DFT results

| formula | symmetry | system | method | remark | result |
|---|---|---|---|---|---|
| Ti2LaKO6 | Pmm2, no. 25 | - | PBEsol+U | doubtful | hole eff. mass (directional harmonic avg.) 1.166 m_e |
| YGaAl2N4 | Cm | - | LDA | - | hole eff. mass (directional harmonic avg.) 1.721 m_e |
| TaAlPb2O6 | P4/mmm, no. 123 | - | LDA | - | hole eff. mass (directional harmonic avg.) 0.440 m_e; G_VRH 116.3 GPa; isotropic Young's modulus in the Voigt–Reuss–Hill (VRH) scheme 293.2 GPa; c11 390.8 GPa; c12 117.2 GPa |
| YKF2I2 | R3m, no. 160 | - | r2SCAN+rVV10+SOC | doubtful: the gap is so narrow that the bands may be inverted | hole eff. mass (directional harmonic avg.) 0.701 m_e |
| ordered MgZr0.5Ti0.5S3 | R3, no. 146 | - | GLLB-SC | - | hole eff. mass (directional harmonic avg.) 0.688 m_e |
| HgMg2O3 | Cm | - | PBE | doubtful | hole eff. mass (directional harmonic avg.) 2.682 m_e |
| ordered W0.5Mo0.5S2 | R3m, no. 160 | uniaxially strained by +1.5% along [1-100] | PBE+D3(BJ) | - | hole eff. mass (directional harmonic avg.) 0.631 m_e; strain energy 2.562 meV atom⁻¹; tension-positive uniaxial stress 3.274 GPa |
| Mg2GeO4 | P-3m1 | +1% biaxial strain in the (0001) plane | PBE | doubtful | hole eff. mass (directional harmonic avg.) 4.172 m_e |
| Nowotny–Juza ZnLiP | - | - | PBE | - | hole eff. mass (directional harmonic avg.) 0.222 m_e |
| NbYO4 | P-4m2, no. 115 | - | LDA | - | hole eff. mass (directional harmonic avg.) 1.303 m_e |
| B5NP4 | Cm, no. 8 | uniaxially strained by -3% along [010] | PBEsol | - | hole eff. mass (directional harmonic avg.) 0.288 m_e; strain energy 12.44 meV atom⁻¹; tension-positive uniaxial stress -13.03 GPa |
| ordered Si0.5Ge0.5 | P3m1, no. 156 | ε_biax = -1% in the (10-10) plane | PBEsol | doubtful: the gap is so narrow that the bands may be inverted | hole eff. mass (directional harmonic avg.) 0.124 m_e |
| ordered Ba0.5Sr0.5TiO3 | Fm-3m, no. 225 | uniaxially strained by -1.5% along [111] | PBEsol | - | hole eff. mass (directional harmonic avg.) 1.130 m_e; strain energy 2.736 meV atom⁻¹; tension-positive uniaxial stress -4.558 GPa |
| SnSi6C7 | R3m | -1% biaxial strain in the (0001) plane | GFN1-xTB (tight binding) | - | hole eff. mass (directional harmonic avg.) 1.340 m_e |
| Sr3CdPtO6 | R-3c | on the lattice of Sr3MgPtO6 | PBE | - | hole eff. mass (directional harmonic avg.) 1.744 m_e |
| Pb2HfTiO6 | Pmm2 | -0.8% biaxial strain in the (001) plane | MS2 | doubtful | hole eff. mass (directional harmonic avg.) 0.528 m_e |
| PbGa2O4 | Cc | +0.75% biaxial strain in the (001) plane | LDA | doubtful | hole eff. mass (directional harmonic avg.) 2.267 m_e |
| Pb2ZrTiO6 | P4mm | -3% biaxial strain in the (100) plane | rev-vdW-DF2 | - | hole eff. mass (directional harmonic avg.) 0.510 m_e; strain energy 17.75 meV atom⁻¹; average in-plane stress (σxx + σyy)/2 (tensile > 0) -7.271 GPa |
| TiSiC2 | P3m1 | +2% biaxial strain in the (0001) plane | r²SCAN | doubtful | hole eff. mass (directional harmonic avg.) 0.658 m_e |
| Ga2S2Te | I41md, no. 109 | ε_biax = +3.6% in the (001) plane | r2SCAN+D3(BJ) | doubtful | hole eff. mass (directional harmonic avg.) 2.066 m_e |
| ordered Sn0.5Si0.5O2 | P2, no. 3 | - | revPBE+D3(BJ) | doubtful | hole eff. mass (directional harmonic avg.) 4.852 m_e |
| B4N3P | Cm, no. 8 | ε_biax = +0.75% in the (001) plane | PBEsol | - | hole eff. mass (directional harmonic avg.) 0.350 m_e; strain energy 1.633 meV atom⁻¹; average in-plane stress (σxx + σyy)/2 (tensile > 0) 4.887 GPa |
| AgLaSTe | P21/c, no. 14 | - | PBE | - | hole eff. mass (directional harmonic avg.) 0.334 m_e |
| ferroelectric TaLiO3 | - | uniaxially strained by -1.5% along [11-20] | PBE | - | hole eff. mass (directional harmonic avg.) 1.882 m_e; strain energy 1.469 meV atom⁻¹; tension-positive uniaxial stress -2.920 GPa |